* non-crystalline In–Ga–Zn oxide with [In]:[Ga]:[Zn] = 3:1:1, In atom (bonded to 5 O; to 6 O without the defect; 3.78 Å from the defect) at an O vacancy holding one H (charge +1; as H on metal; the missing O was bonded to 3 In and 1 Ga; nearest metals Ga at 1.7 Å, In at 2.3 Å, In at 2.6 Å, In at 2.7 Å and In at 3.3 Å): HSE06 on r²SCAN geometries (remark: such values missed their lab check, which had only other elements; a learned potential made the glass) ¹¹⁵In quadrupole coupling C_Q (eQV_zz/h) 233 MHz
* non-crystalline In–Ga–Zn oxide with [In]:[Ga]:[Zn] = 1:2:1, In atom (bonded to 6 O at 2.11 to 2.30 Å), undefected host, quenched structure no. 1: LAK on r²SCAN geometries (remark: such values missed their lab check, which had only other elements; a learned potential made the glass) ¹¹⁵In quadrupole coupling C_Q (eQV_zz/h) -88 MHz
* non-crystalline In–Ga–Zn oxide with [In]:[Ga]:[Zn] = 2:2:1, In atom (bonded to 5 O; 3.71 Å from the defect) at interstitial H (charge -1; as H on metal; nearest metals In at 1.8 Å, Ga at 2.7 Å, In at 2.9 Å, Ga at 3.3 Å and Ga at 3.7 Å): HSE06 on r²SCAN geometries (remark: such values missed their lab check, which had only other elements; a learned potential made the glass; usually not the lowest form at this charge; includes a lasting rearrangement of the glass) ¹¹⁵In quadrupole coupling C_Q (eQV_zz/h) -332 MHz
* a-InGaZnO₄ (low density, 5.53 g/cc), In atom (bonded to 5 O at 2.01 to 2.27 Å), undefected host, quenched structure no. 5: r2SCAN meta-GGA (remark: such values missed their lab check, which had only other elements; a learned potential made the glass) ¹¹⁵In quadrupole coupling C_Q (eQV_zz/h) -254 MHz, EFG asymmetry parameter η 0.88
* non-crystalline In–Ga–Zn oxide with [In]:[Ga]:[Zn] = 3:2:1, In atom (bonded to 6 O; 3.74 Å from the defect) at an O vacancy holding one H (charge -1; as H on metal; the missing O was bonded to 2 In, 1 Ga and 1 Zn; nearest metals Ga at 2.1 Å, In at 2.1 Å, Zn at 2.4 Å, In at 2.5 Å and In at 3.6 Å): LAK on r²SCAN geometries (remark: such values missed their lab check, which had only other elements; a learned potential made the glass; metals trap two of the electrons, and in HSE06 such forms are almost never as stable as charge +1; includes a lasting rearrangement of the glass) ¹¹⁵In quadrupole coupling C_Q (eQV_zz/h) 139 MHz
* non-crystalline In–Ga–Zn oxide with [In]:[Ga]:[Zn] = 10:1:1, In atom (bonded to 6 O at 2.10 to 2.36 Å), undefected host, quenched structure no. 4: r²SCAN with semicore states (remark: such values missed their lab check, which had only other elements; a learned potential made the glass) ¹¹⁵In quadrupole coupling C_Q (eQV_zz/h) -259 MHz
* non-crystalline In–Ga–Zn oxide with [In]:[Ga]:[Zn] = 3:1:2, In atom (bonded to 6 O at 2.14 to 2.29 Å), undefected host, quenched structure no. 4: LAK on r²SCAN geometries (remark: such values missed their lab check, which had only other elements; a learned potential made the glass) ¹¹⁵In quadrupole coupling C_Q (eQV_zz/h) 163 MHz
* amorphous In-Ga oxide (In:Ga = 3:1), In atom (bonded to 6 O at 2.09 to 2.39 Å) (the higher in coupling of 2 such), defect-free, quenched sample 2: r2SCAN meta-GGA (remark: such values missed their lab check, which had only other elements; a learned potential made the glass) ¹¹⁵In quadrupole coupling C_Q (eQV_zz/h) 166 MHz, EFG asymmetry parameter η 0.18
* amorphous In-Zn-O with In:Zn = 1:5, In atom (bonded to 6 O; 3.72 Å from the defect) at an O vacancy holding one H (charge +1; as H on metal; the missing O was bonded to 4 Zn; nearest metals Zn at 1.8 Å, Zn at 1.8 Å, Zn at 2.4 Å, Zn at 2.9 Å and Zn at 3.1 Å): r2SCAN meta-GGA (remark: such values missed their lab check, which had only other elements; a learned potential made the glass) ¹¹⁵In quadrupole coupling C_Q (eQV_zz/h) 188 MHz, EFG asymmetry parameter η 0.08
* non-crystalline In–Ga–Zn oxide with [In]:[Ga]:[Zn] = 2:1:1, In atom (bonded to 5 O; 3.60 Å from the defect) at an O vacancy holding two H (charge +2; as one H on metal and a hydroxyl; the missing O was bonded to 4 In; nearest metals In at 2.0 Å, In at 2.3 Å, In at 2.4 Å, In at 2.7 Å and In at 3.6 Å): LAK on r²SCAN geometries (remark: such values missed their lab check, which had only other elements; a learned potential made the glass) ¹¹⁵In quadrupole coupling C_Q (eQV_zz/h) 174 MHz
* non-crystalline In–Ga–Zn oxide with [In]:[Ga]:[Zn] = 4:1:1, In atom (bonded to 6 O at 2.10 to 2.35 Å), undefected host, quenched structure no. 3: r²SCAN with semicore states (remark: such values missed their lab check, which had only other elements; a learned potential made the glass) ¹¹⁵In quadrupole coupling C_Q (eQV_zz/h) 177 MHz
* non-crystalline In–Ga–Zn oxide with [In]:[Ga]:[Zn] = 1:1:4, In atom (bonded to 5 O; 3.81 Å from the defect) at an O vacancy (charge 0; the missing O was bonded to 2 In and 2 Zn; nearest metals In at 1.8 Å, In at 2.2 Å, Zn at 2.4 Å, Zn at 3.0 Å and Zn at 3.4 Å): HSE06 on r²SCAN geometries (remark: such values missed their lab check, which had only other elements; a learned potential made the glass; it may ionize in a larger cell) ¹¹⁵In quadrupole coupling C_Q (eQV_zz/h) -197 MHz
* non-crystalline In–Ga–Zn oxide with [In]:[Ga]:[Zn] = 4:2:3, In atom (bonded to 6 O at 2.18 to 2.27 Å), undefected host, quenched structure no. 6: r2SCAN meta-GGA (remark: such values missed their lab check, which had only other elements; a learned potential made the glass) ¹¹⁵In quadrupole coupling C_Q (eQV_zz/h) 114 MHz, EFG asymmetry parameter η 0.41
* non-crystalline In–Ga–Zn oxide with [In]:[Ga]:[Zn] = 5:1:6, In atom (bonded to 6 O; 3.66 Å from the defect) at an O vacancy holding one H (charge +1; as H on metal; the missing O was bonded to 4 In; nearest metals In at 1.9 Å, In at 2.3 Å, In at 2.3 Å, In at 2.4 Å and In at 3.8 Å): HSE06 on r²SCAN geometries (remark: such values missed their lab check, which had only other elements; a learned potential made the glass; the sign means little, as η is near 1) ¹¹⁵In quadrupole coupling C_Q (eQV_zz/h) 252 MHz
* non-crystalline In–Ga–Zn oxide with [In]:[Ga]:[Zn] = 1:4:1, In atom (bonded to 5 O; 3.88 Å from the defect) at an O vacancy holding one H (charge +1; as H on metal; the missing O was bonded to 3 Ga; nearest metals Ga at 1.8 Å, Ga at 2.0 Å, Ga at 2.2 Å, Ga at 3.1 Å and Zn at 3.1 Å): HSE06 on r²SCAN geometries (remark: such values missed their lab check, which had only other elements; a learned potential made the glass) ¹¹⁵In quadrupole coupling C_Q (eQV_zz/h) -104 MHz
* non-crystalline In–Ga–Zn oxide with [In]:[Ga]:[Zn] = 1:3:2, In atom (bonded to 5 O at 2.08 to 2.30 Å), undefected host, quenched structure no. 7: LAK on r²SCAN geometries (remark: such values missed their lab check, which had only other elements; a learned potential made the glass) ¹¹⁵In quadrupole coupling C_Q (eQV_zz/h) 170 MHz